First-principles data

- InGaZnO$_{4}$ (amorphous), O atom (bonded to 2 In and 2 Zn at 1.92 to 2.17 Å), defect-free, melt-quenched sample 4: DFT (r2SCAN) (remark: such values missed their lab check; a learned potential made the glass) ¹⁷O quadrupole coupling C_Q (eQV_zz/h) 0.84 MHz, quadrupolar asymmetry 0.63